First-principles data

At the PBEsol level, ZnCdSeTe (P3m1, trigonal) (remark: doubtful) shows a static refractive index n(0) averaged over directions of 2.909.